First-principles data

crystal	space group	system	method	remark	net spin moment [μB per atom]
KGdTe4	P4/nbm	(100) surface, 10.1 Å film	HSE12s	-	1.17
GeMnSc(001) slab	I4/mmm	20.1 Å film	DFT-LDA	-	0.45
GaIr$_2$Ni$_5$(110) slab	Fmmm	6.3 Å film	hybrid DFT (HSE06)	-	0.69
CCrGaTa(11$\bar{2}$0) slab	P$\bar{3}$m1	4.5 Å film	r2SCAN+rVV10	doubtful: the cell's symmetry or starting geometry may have kept it from a lower structure	0.19
Co$_2$NiPd	P$\bar{6}$m2	-	rMS-RPBEl	-	1.19
Co$_8$NbW$_3$	P$\bar{4}$m2	-	DFT (PBEsol)	-	0.16
FeMn$_2$Ni	I$\bar{4}$m2	-	hybrid DFT (HSE06)	-	1.96
F$_6$KOs	R$\bar{3}$	-	optPBE-vdW	-	0.38
Co$_5$Ru$_2$(10$\bar{1}$1) slab	R$\bar{3}$m	11.0 Å film	DFT (r2SCAN)	-	1.38
Ca$_2$O$_8$Ru$_3$(110) slab	C2/m	9.9 Å film	DFT (r2SCAN)	-	0.23
Mg$_5$O$_6$V(010) slab	C2/m	13.4 Å film	hybrid DFT (HSE06)	doubtful	0.22
Fe$_3$InIr$_4$O$_{14}$	R$\bar{3}$m	-	DFT (PBEsol)	not the ground state	0.48
AuNiPd$_2$	P4/mmm	-	DFT (r2SCAN)	-	0.38
Co$_2$Ni$_3$Pt$_5$(100) slab	C2/m	4.1 Å film	DFT (r2SCAN)	-	0.98
CoGa$_2$Ir	P4/mmm	-	HISS	-	0.27
AuCoIn$_2$Sb$_2$	-	(11-20) film, about 9 Å thick (on the ordered crystal's own axes), with Ag for the outermost In	DFT (PBEsol)	-	0.07
Al$_2$Mn$_4$TaTi	P4/mmm	-	TM	doubtful	0.62
Br$_6$CsMnSc(11$\bar{2}$0) slab	P312	10.2 Å film	DFT (r2SCAN)	-	0.56
Ni$_4$Zn	-	(110) film, about 12 Å thick ({210} on the underlying cubic axes), with Co for the outermost Ni	DFT (PBEsol)	-	0.50
Ni$_5$Pd$_2$Pt$_2$(100) slab	C2/m	5.2 Å film	HISS	doubtful: the cells may be in different spin or electronic states, so their differences needn't come from the stated change	0.71
BaO$_8$RuV$_2$(10$\bar{1}$0) slab	P$\bar{3}$m1	4.8 Å film	DFT (PBEsol)	-	0.17
CoFe$_5$(11$\bar{2}$0) slab	P$\bar{3}$m1	7.9 Å film	vdW-DF2	-	2.29
GeTe$_3$Ti	R$\bar{3}$	sheet, 1 layer	HSE06+D3(BJ)	-	0.20
CrKSeTe(11$\bar{2}$0) slab	R3m	7.9 Å film	DFT (PBEsol)	-	0.75
CeTeCl	P4/nmm	-	HISS	-	0.33
perovskite CoF$_3$Na(100) slab	-	11.2 Å film	hybrid DFT (HSE06)	not the ground state	0.60
CrFe$_2$Rh$_3$(010) slab	Cmmm	16.8 Å film	DFT (r2SCAN)	doubtful	1.22
Co(0001) slab	R$\bar{3}$m	6.7 Å film	DFT (r2SCAN)	-	1.88
VCdI4	C2/m	sheet, 1 layer	rVV10	-	0.50
Co$_7$RhW	Imm2	-	DFT (PBEsol)	-	0.86
MnNi$_2$RhSe$_8$	C2/m	-	r2SCAN+rVV10	not the ground state	0.24
Ni$_5$Sn(100) slab	Cmmm	7.3 Å film	DFT (r2SCAN)	-	0.34